Calculated properties

ScAlO3 (space group R3), -1% biaxial strain in the (0001) plane / PBEsol / lattice constant a 5.002 Å / lattice parameter c 27.34 Å / crystal density 4.033 g cm⁻³ / mean nearest-neighbour distance 1.924 Å / d_min(Sc–first shell) 1.983 Å / longest center-to-vertex distance in the Sc coordination polyhedron 2.201 Å; vs observed: unstrained ScAlO3 (perovskite, Pnma): density = 4.28 g/cm³
wurtzite AlSb (space group P63mc) / PBEsol / lattice constant a 4.341 Å / lattice parameter c 7.146 Å / crystal density 4.236 g cm⁻³ / mean nearest-neighbour distance 2.663 Å / d_min(Sb–first shell) 2.663 Å / longest center-to-vertex distance in the Sb coordination polyhedron 2.673 Å; vs observed: AlSb (F-43m): density = 4.26 g/cm³ (300 K)
NaTiNBr (space group R3m), biaxial ε∥ = +2%, (11-20) plane / PBEsol / lattice constant a 3.349 Å / lattice parameter c 20.44 Å / crystal density 4.191 g cm⁻³ / mean nearest-neighbour distance 2.365 Å / d_min(Na–first shell) 2.597 Å / longest center-to-vertex distance in the Na coordination polyhedron 2.641 Å
MgZnO2 (space group P3m1), +0.75% uniaxial strain along [0001] / PBEsol / lattice constant a 3.258 Å / lattice parameter c 20.70 Å / crystal density 4.248 g cm⁻³ / mean nearest-neighbour distance 1.974 Å / d_min(Mg–first shell) 1.963 Å / longest center-to-vertex distance in the Mg coordination polyhedron 1.992 Å
ordered CoGe₀.₂₅Si₀.₇₅ (space group R3), biaxial ε∥ = +1%, (0001) plane / r2SCAN / lattice constant a 6.317 Å / lattice parameter c 7.658 Å / crystal density 7.392 g cm⁻³ / mean nearest-neighbour distance 2.310 Å / d_min(Co–first shell) 2.303 Å / longest center-to-vertex distance in the Co coordination polyhedron 2.770 Å
ordered Sn₀.₂₅Ge₀.₇₅Se (space group Pm) / rev-vdW-DF2 / lattice constant a 4.417 Å / unit-cell parameter b 3.963 Å / lattice parameter c 11.21 Å / crystal density 5.521 g cm⁻³ / mean nearest-neighbour distance 2.615 Å / lattice angle β of the conventional cell 90.41 degrees
FeS (space group P4/nmm) / rev-vdW-DF2 / lattice constant a 3.572 Å / lattice parameter c 4.967 Å / crystal density 4.607 g cm⁻³ / mean nearest-neighbour distance 2.165 Å; vs observed: a = 3.674, c = 5.033 Å (mackinawite, listed as Fe(1+x)S), density = 4.3 g/cm³ (mackinawite, natural mineral, minor Ni, calculated from X-ray cell)
Nb2Mo2Se5S (space group Pm), +1.6% biaxial strain in the (001) plane / PBE / lattice constant a 6.689 Å / unit-cell parameter b 3.424 Å / lattice parameter c 9.125 Å / crystal density 6.665 g cm⁻³ / mean nearest-neighbour distance 2.536 Å / d_min(Se–first shell) 2.457 Å
MgNi₃Ir₄O₁₂ (magnesium nickel iridium oxide) (space group Im-3) / PBE+U / lattice constant a 7.554 Å
Y-Co-Pb compound Y₁₂Co₆Pb (space group Im-3) / PBE / lattice constant a 9.710 Å
Ga₄Al₃P₇ (gallium aluminum phosphide) (space group R3m), biaxial ε∥ = -1%, (0001) plane / PBE / lattice constant a 3.854 Å / lattice parameter c 67.06 Å / crystal density 3.330 g cm⁻³ / mean nearest-neighbour distance 2.368 Å / d_min(Ga–first shell) 2.368 Å / longest center-to-vertex distance in the Ga coordination polyhedron 2.388 Å
ScGe2SbSe5 (space group P3m1), -1.5% uniaxial strain along [1-100] / rev-vdW-DF2 / lattice constant a 3.920 Å / lattice parameter c 16.05 Å / crystal density 5.444 g cm⁻³ / mean nearest-neighbour distance 2.725 Å / d_min(Ge–first shell) 2.726 Å / longest center-to-vertex distance in the Ge coordination polyhedron 2.898 Å
WMoS₂Te₂ (space group Cm), biaxial ε∥ = +0.75%, (100) plane / r2SCAN+D3(BJ) / lattice constant a 13.93 Å / unit-cell parameter b 3.386 Å / lattice parameter c 5.820 Å / crystal density 7.399 g cm⁻³ / mean nearest-neighbour distance 2.505 Å / d_min(W–first shell) 2.389 Å
NaMnWO₄ (sodium manganese tungsten oxide) (space group P4₁22) / PBE+U / lattice constant a 6.460 Å / lattice parameter c 8.802 Å
Ag-In-Bi compound AgInBi (space group Imm2) / r2SCAN / lattice constant a 3.202 Å / unit-cell parameter b 4.366 Å / lattice parameter c 10.77 Å / crystal density 9.517 g cm⁻³ / mean nearest-neighbour distance 3.119 Å / d_min(Bi–first shell) 3.202 Å
Ti-W-Al compound Ti₃W₉Al₄ (space group C2), biaxial ε∥ = +1.6%, (001) plane / PBE / lattice constant a 7.197 Å / unit-cell parameter b 7.217 Å / lattice parameter c 9.905 Å / crystal density 12.30 g cm⁻³ / mean nearest-neighbour distance 2.575 Å / d_min(Ti–first shell) 2.441 Å
NaLaHf₂O₆ (sodium lanthanum hafnium oxide) (space group I-42m), biaxial ε∥ = -1%, (110) plane / r2SCAN / lattice constant a 5.642 Å / lattice parameter c 8.157 Å / crystal density 7.864 g cm⁻³ / mean nearest-neighbour distance 2.143 Å / d_min(O–first shell) 2.036 Å / longest center-to-vertex distance in the O coordination polyhedron 2.075 Å
Ba₂BiNbO₆ (barium bismuth niobium oxide) (space group Pmm2) / PBEsol / lattice constant a 4.079 Å / unit-cell parameter b 7.992 Å / lattice parameter c 5.295 Å / crystal density 6.470 g cm⁻³ / mean nearest-neighbour distance 2.119 Å
AuCu5Sn6 (space group C2/m) / PBEsol / lattice constant a 21.61 Å / unit-cell parameter b 4.150 Å / lattice parameter c 5.099 Å / crystal density 8.911 g cm⁻³ / mean nearest-neighbour distance 2.612 Å / lattice angle β of the conventional cell 90.28 degrees
Ni-Ag-Al compound NiAg₂Al₃ (space group P4/mmm) / PBE / lattice constant a 2.954 Å / lattice parameter c 10.38 Å / crystal density 6.515 g cm⁻³ / mean nearest-neighbour distance 2.662 Å / d_min(Al–first shell) 2.507 Å / longest center-to-vertex distance in the Al coordination polyhedron 2.954 Å
hexagonal GeSb₄Te₇ / rVV10 / lattice constant a 4.378 Å / lattice parameter c 23.94 Å / crystal density 6.071 g cm⁻³ / mean nearest-neighbour distance 3.073 Å / d_min(Sb–first shell) 3.057 Å / longest center-to-vertex distance in the Sb coordination polyhedron 3.248 Å; vs observed: a = 4.21, c = 23.65 Å (hexagonal), density = 6.503 g/cm³ (trigonal, calculated from lattice parameters)
AlBN₂ (space group P-6m2) / PBE+D3(BJ) / lattice constant a 2.868 Å / lattice parameter c 6.827 Å / crystal density 2.246 g cm⁻³ / mean nearest-neighbour distance 1.656 Å
HfNbN₂ (hafnium niobium nitride) (space group P4/mmm) / PBEsol / lattice constant a 3.137 Å / lattice parameter c 4.444 Å / crystal density 11.37 g cm⁻³ / mean nearest-neighbour distance 2.218 Å
ordered Ga₀.₇₅Al₀.₂₅P (space group Pmm2) / PBE / lattice constant a 3.895 Å / unit-cell parameter b 7.787 Å / lattice parameter c 5.501 Å / crystal density 3.583 g cm⁻³ / mean nearest-neighbour distance 2.381 Å / d_min(Al–first shell) 2.379 Å